Simulation summary

HSE06 on r2SCAN geometries run on amorphous In-Zn-O with In:Zn = 1:2, O atom (bonded to 1 In and 3 Zn; 2.87 Å from the defect) at an O vacancy holding one H (charge +1; as H on metal; the missing O was bonded to 3 In and 2 Zn; nearest metals Zn at 1.9 Å, In at 2.1 Å, In at 2.5 Å, In at 2.7 Å and Zn at 2.7 Å) (remark: such values missed their lab check; a learned potential made the glass) finished: quadrupole coupling C_Q of ¹⁷O = 2.05 MHz